Computed values

1. Cl-terminated Si(001)-(2×1), reaction GeH4(g) + Cl* → GeH3* + HCl(g) (exchange with a surface group; the two bonds swap partners) at a surface Ge atom next to Si, lateral cell area of 2.36 nm²: ωB97M-V//r²SCAN+rVV10 (remark: not checked against measurements; includes a rearrangement after desorption) desorption energy of the gaseous product -0.09 eV
2. free pair of neutral yttrium and rhenium atoms, b = 0 trajectory on the lowest electronic state found, as a function of relative translational energy: scalar-relativistic MP2 (remark: not checked against measurements) distance of closest approach (at 300 eV) 0.940 Å, distance of closest approach (at 1000 eV) 0.703 Å
3. GaHF⁻ + Cl dissociation channel of electron attachment to an isolated GaHFCl molecule: PBE0-D3(BJ)//ωB97X-D3(BJ) (remark: not checked against measurements) thermochemical threshold energy at 0 K 2.64 eV
4. thermal ALD of Ru on Ru(0001) from Ru(CH2CHCHCH2)(PhEt), then O2, then H2, doses: 10 Pa for 2 s then 100 Pa for 10 s then 100 Pa for 10 s, with 5 s purges, PhEt: ethylbenzene: a mean-field microkinetic model on RPBE//rev-vdW-DF2 (worse than guessing on published processes) (remark: this model missed its lab check; the precursor already loosens a ligand as it lands; the model has no sink for the precursor's carbon, so any that stays limits growth; near this end, the cycles swing, perhaps falsely, and their mean is taken) lowest temperature of the ALD window (scanned from 50 to 400 °C) 175 °C